DFT results

According to GGA-PBEsol, a neutral zirconium vacancy (8-fold site) in Bi3In3Zr10 (P-62m, hexagonal) (pure-element reservoirs, 32-atom supercell) has a ΔE_f of 1.76 eV.
At the LDA level, a cesium substitutional on potassium (site 2 of 2) in NaK2SbCl6 (R3, rhombohedral) (substitution level 1/8) shows a theoretical widest band gap in the vicinity of the Fermi level of 3.122 eV and a theoretical ε(lowest unoccupied) − ε(highest occupied) of 3.122 eV.
According to r²SCAN, the Zn2Ag3Sc (10-10) surface (P6_3/mmc, hexagonal) (3.9 Å thin film) has a work function φ of 3.99 eV.
At the GGA-PBEsol level, Cu substituting for Al in NiAl2O4 (I41/amd) (1 in 8) shows a unit-cell parameter a of 5.713 Å, a lattice constant c of 8.101 Å, a mean dopant–neighbour distance over the 6 closest atoms of 2.040 Å and a relative change in volume per atom of 0.635 %.